First-principles data

Compound	Symmetry	Case	Theory	Remark	Result
V<sub>3</sub>Zn<sub>6</sub>Al<sub>2</sub>Ga	C2/m	at 4 GPa	HISS	-	volume per atom 13 Å³/atom
Rb2Li2SnO4	C2/m	-	DFT-r2SCAN	-	lowest Γ-point phonon frequency excluding acoustic modes (imaginary reported as negative) 63.19 cm⁻¹; average ε<sub>∞</sub> 3.310; n<sub>∞</sub> (orientational average) 1.819
Hg4SSeTe2	I-42m	+1.2% uniaxial strain along [110]	PBEsol0+SOC	-	strain energy E<sub>s</sub> 0.751 meV atom⁻¹; σ (uniaxial, tension positive) 0.642 GPa
Ti<sub>2</sub>WAl<sub>3</sub>	Cmmm	-	DFT-HSE06	-	volume per atom 16 Å³/atom
SnBrI<sub>3</sub>	P2<sub>1</sub>	at 2 GPa	optB88-vdW	-	calculated VBM–CBM gap 1.1 eV
SrHOBr	P6<sub>3</sub>mc	-	DFT-PBEsol	without LO-TO splitting	highest Γ-point phonon frequency 3597 cm⁻¹
MgAl2GeN4	I-42m	-1.5% biaxial strain in the (100) plane	DFT-PBEsol	-	strain energy E<sub>s</sub> 4.125 meV atom⁻¹; half-trace of the in-plane stress tensor (compression negative) -4.005 GPa
AgCuCdGeSe<sub>4</sub>	I-4	-	DFT-r2SCAN	-	formation energy -0.4 eV/atom
Ba<sub>2</sub>FeO<sub>3</sub>	Immm	-	DFT-HSE06	doubtful	arithmetic mean of the Voigt and Reuss shear moduli 39.38 GPa; VRH Young's modulus 102.8 GPa; VRH Poisson's ratio 0.306; longitudinal wave velocity of the polycrystalline aggregate 4.847 km/s; isotropic aggregate V<sub>S</sub> 2.563 km/s; Debye temperature derived from elastic moduli 328.7 K
Mg<sub>3</sub>AlB<sub>8</sub>	P6/mmm	-	MACE-MPA-0 (machine-learned potential)	-	formation energy -0.2 eV/atom
ordered InAs<sub>0.8</sub>Sb<sub>0.2</sub>	R3m	+1.5% uniaxial strain along [11-20], other dimensions held	DFT-r2SCAN	-	strain energy E<sub>s</sub> 1.815 meV atom⁻¹; σ (uniaxial, tension positive) 1.331 GPa
AgCdIrH6	F-43m	on the lattice of NaCdIrH6	DFT-r2SCAN	-	lowest Γ-point phonon frequency excluding acoustic modes (imaginary reported as negative) -352.4 cm⁻¹